Pb6S2Se3Te (P3m1), neutral Pb vacancy (site 6 of 6), 36 atoms per supercell, pure elements as reference by LDA (remark: doubtful: it includes the strain energy of another functional's geometry) => formation enthalpy 2.38 eV
BaSrCuSb (F-43m) by revPBE0 => onset of the high-absorption region (α ≥ 10/μm) 1.549 eV, reflectance at 589 nm 76.05 %, 589 nm refractive index 1.566, 589 nm extinction coefficient 4.423, 193 nm refractive index 1.225, 193 nm extinction coefficient 2.017
P3Pd4Sr2 (I-4m2) by HSE06 => density of states within about 0.2 eV of the Fermi energy 0.305 states/eV per atom
AlTi2W(110) slab (P4/mmm), 6.8 Å thick film by r²SCAN => density of states within about 0.2 eV of the Fermi energy 1.161 states/eV per atom
Au4Si3Sr2Zn (P-4m2), neutral Sr vacancy, 30 atoms per supercell, pure elements as reference by HSE06 (remark: doubtful: it includes the strain energy of another functional's geometry) => formation enthalpy 3.45 eV
CSV2 (R-3m) by LDA (remark: doubtful: it includes the strain energy of another functional's geometry) => E_form -0.90 eV per atom
Hf4N5Sc (C2/m) by r2SCAN+D3(BJ)-ATM => density of states within about 0.4 eV of the Fermi energy 0.255 states/eV per atom
antifluorite K2Po(111) slab, 14.3 Å thick film by HSE06 => average distance from each atom to its closest neighbor 3.610 Å, vertical distance between the film's topmost and bottommost nuclei 11.93 Å, shortest interatomic distance 3.591 Å